Simulation summary

crystal & symmetry & theory & result \\
\hline
Cl$_2$Cs$_2$I$_4$Pu & C2/m, No. 12 & r2SCAN+rVV10 & magnitude of the Pu spin magnetic moment with spin-orbit coupling 3.80 μ_B \\
Ba7InSb2O2 & I4/mmm & r2SCAN+rVV10 & magnitude of the In spin magnetic moment with spin-orbit coupling 0.26 μ_B \\
EuIrGeH & P4/nmm & DFT-r2SCAN & magnitude of the Eu spin magnetic moment with spin-orbit coupling 6.47 μ_B; net spin magnetic moment including spin–orbit interaction 6.77 μB per formula unit \\
AmCl$_4$Cs$_2$O$_2$ & C2/m, No. 12 & r2SCAN+rVV10 & magnitude of the Am spin magnetic moment with spin-orbit coupling 2.39 μ_B; magnitude of the O spin magnetic moment with spin-orbit coupling 0.15 μ_B; net spin magnetic moment including spin–orbit interaction 2.85 μB per formula unit \\
FeHfIrSc & F$\bar{4}$3m, No. 216 & DFT-r2SCAN & magnitude of the Fe spin magnetic moment with spin-orbit coupling 1.27 μ_B \\
BCaIrO$_5$ & P$\bar{1}$, No. 2 & DFT-r2SCAN & magnitude of the Ir spin magnetic moment with spin-orbit coupling 0.44 μ_B \\
Na3UGe2Te6 & C2/m & r2SCAN+rVV10 & magnitude of the U spin magnetic moment with spin-orbit coupling 1.51 μ_B \\
Cs2PaNpSe6 & Fm-3m & r2SCAN+rVV10 & magnitude of the Np spin magnetic moment with spin-orbit coupling 2.73 μ_B \\